DFT results

| Formula | Space group | Case | Functional | Remark | Result |
|---|---|---|---|---|---|
| ZrCpCl3_ads + Al(CH$_{3}$)$_{2}$_ads → ZrCpCl2_ads + Al(CH$_{3}$)$_{2}$Cl_ads on Al-terminated D0_23-ZrAl$_{3}$(110) | - | - | optB88-vdW//rev-vdW-DF2 | this method puts whole depositions too far uphill | reaction energy (each species adsorbed separately) -0.52 eV |
| beta-gallium sesquioxide | - | Ba$_\text{Ga}$ defect, 1 × 10²⁰ defects per cm³ on tetrahedral gallium sites, each of charge -1, excluding scattering by free electrons and holes | PBEsol (partly with r2SCAN force constants) + T-matrix and Boltzmann transport | the same calculation in r2SCAN missed its lab check on dopants that give free carriers; the longest shear waves are probably too slow | mean phonon-defect scattering rate from the mass change alone (1 THz) 0.096 ns⁻¹ |
| bixbyite yttrium sesquioxide | - | vanadium at the Y position, Y site, CN = 6 (O), d$_{avg}$ = 2.28 Å, M = 1 μB (q = +1), 2 μB (q = 0) | HISS | such values missed their lab check | vertical emission energy if radiative (electron capture at charge +1) 2.35 eV; vertical photoionization energy (electron release from charge 0) 4.99 eV |
| an intermediate of the gas-phase oxidative addition RhCl3 + GeH4 → RhH(GeH3)Cl3 | - | singlet, with both the old and the new bonds | PW6B95-D3(BJ)//ωB97X-D3(BJ) | not checked against measurements; a ground state's spin is unsure | enthalpy at 298 K relative to the separated reactants -52.7 kJ/mol |
| Ir(acac)3* -> Ir(CH$_{3}$C(O)CC(CH$_{3}$)O)(acac)2* + H* on Ir(211), NH precoverage 5.5 per nm² | - | 1.82 nm² cell, acac: acetylacetonate | harmonic transition-state theory on rev-vdW-DF2 | this method missed its lab check on clean surfaces' barriers; the layer rearranges into a higher form than its reference, and a lower one may exist; the search may have missed a lower arrangement of the layer; may be too fast, as any rise to the separated fragments isn't counted | log10 of the forward rate constant in s⁻¹ (200 °C) 5.4; log10 of the forward rate constant in s⁻¹ (300 °C) 6.7; log10 of the forward rate constant in s⁻¹ (400 °C) 7.7 |
| amorphous In-Ga-Zn-O (In:Ga:Zn = 1:3:2) | - | Zn atom (bonded to 4 O; 2.59 Å from the defect) at interstitial H (charge -1; as H on metal; nearest metals Zn at 1.8 Å, In at 2.0 Å, Zn at 2.6 Å, Ga at 2.8 Å and Ga at 2.9 Å) | HSE06 on r2SCAN geometries | such values missed their lab check; a learned potential made the glass; usually not the lowest form at this charge | quadrupole coupling C_Q of ⁶⁷Zn -29.6 MHz |
| monoclinic hafnium(IV) oxide | - | Nb$_\text{Hf}$-F$_\text{i}$ complex, charge +1, spin 1/2, about C1 symmetry, nucleus: O with 1 F at 2.09 Å, 3 Hf at 2.18 to 2.23 Å and 1 O at 2.23 Å, with the most spin | PBEsol on HSE06 geometries | - | isotropic ¹⁷O hyperfine coupling a -42.3 MHz; axial ¹⁷O hyperfine coupling b (A∥ = a + 2b) -94.3 MHz; quadrupole coupling eQVzz/h of ¹⁷O -8.67 MHz; net spin on the atom (in its Voronoi cell) 0.592 electrons |
| the reaction Ti(N(CH3)2)Cl* → TiCl* + N(CH3)2* on Si/Ti-terminated Ti5Si3(0001) | - | - | r2SCAN+rVV10//rev-vdW-DF2 | the same calculation in rev-vdW-DF2 missed its lab check; run without spin, with rev-vdW-DF2's change with spin added; the program warned about an electronic state | activation barrier from the adsorbed reactant 0.60 eV |
| SrF$_{2}$(111) | - | reaction Sr(NMe2)* + F* + Ga(NMe2)3(g) → Sr(NMe2)2* + GaF(NMe2)2(g) at a top Sr atom (originally bonded to 7 F), surface area of 1.29 nm² per cell | HSE06-D3(BJ)//r2SCAN+rVV10 | not checked against measurements | reaction energy of the ligand's uptake 1.39 eV |
| amorphous In-Ga-O with In:Ga = 1:5 | - | O atom (bonded to 1 In and 2 Ga; 2.92 Å from the defect) at interstitial H (charge -1; as H on metal; nearest metals Ga at 1.5 Å, Ga at 3.0 Å, Ga at 3.0 Å, Ga at 3.2 Å and Ga at 3.3 Å) | DFT-r2SCAN | not checked against measurements; a learned potential made the glass; usually not the lowest form at this charge; without the cell's charged background, about 0.2 eV higher per unit of positive charge; with the core hole its sign may differ | initial-state O 1s binding-energy shift (relative to its element's mean in the defect-free film) -0.10 eV; initial-state O 1s binding-energy shift (relative to the same atom without the defect) 0.14 eV |
| SiClI$_{2}$* → SiClI* + I* on the Si-terminated Mo$_{5}$Si$_{3}$(110) surface | - | - | rev-vdW-DF2 | this method missed its lab check; further bonds break past the saddle | activation barrier from the adsorbed reactant 0.15 eV |
| unterminated a-Al$_{2}$O$_{3}$ slab | - | etch step (*Cl)(*O)(*OH)2AlCl2 → the surface without it + AlCl3(g) (AlCl3 leaving; once the site has reacted with 3 HCl), at the Al that starts bonded to O at 1.87, O at 1.94, O at 1.99, Cl at 2.25, Cl at 2.35 and Cl at 2.43 Å, whose 1.94 Å bond breaks, whose 1.87 Å bond breaks, whose 1.99 Å bond breaks, 1.11 nm² cell | rev-vdW-DF2//r2SCAN+rVV10 | not checked against measurements; it's only for a move to another site; one patch of a glass that a learned potential made | reaction energy (to the adsorbed products, before desorption) 0.20 eV |
| RuTi | Pm-3m | Zn$_\text{Ti}$ defect | PBEsol on r2SCAN geometries | not checked against measurements; may not be converged with the cell's size | solution energy (against bulk Zn and bulk Ti) 0.86 eV |
| the reaction Hf(NH)I4* → Hf(HI)NI3* on Hf/N-terminated HfN(100) | - | - | rev-vdW-DF2 | this method missed its lab check; the path's real top is probably higher; only an estimate, as no saddle converged | activation barrier from the adsorbed reactant 2.05 eV |
| H-transfer step from adsorbed AlHF to the Pt(111) surface, AlHF* → AlF* + H* | - | - | optB88-vdW//rev-vdW-DF2 | this method puts whole depositions too far uphill | reaction energy (each species adsorbed separately) -1.31 eV |
| the reaction SiH3CH3* → CH3* + SiH3* on Si-terminated TaSi2(10-12) precovered with 17.7 Ta per nm² | - | 1.53 nm² cell | harmonic transition-state theory on r2SCAN+rVV10//rev-vdW-DF2 | the same calculation in rev-vdW-DF2 missed its lab check on clean surfaces' barriers; the layer has a lower arrangement that the search missed; the barrier may be too high, as the path starts above the reactants' lowest state | log10 of the reaction probability per collision from the gas (300 °C) 0.0 |